Calculated properties

## SbO(PO4) [C2/c, no. 15]
r2SCAN results
total magnetic moment per atom: 0.00 μ_B/atom

## NaCo2S2 [I4/mmm, no. 139]
r2SCAN results
D_calc: 4.04 g/cm³
formation energy with respect to competing phases: 52 meV/atom
E_coh: 3.93 eV per atom
N(EF): 0.34 per eV per atom